Compound & System & Method & Remark & Stable charge across the gap of bixbyite In2O3 [e] \\
\hline
an O vacancy with added 2 F near the interface of amorphous Al2O3 on bixbyite In2O3(001) & 0.1 Å into the amorphous Al2O3 from interface 1 & HISS & one site in one model; shallow levels aren't counted & 0.00 \\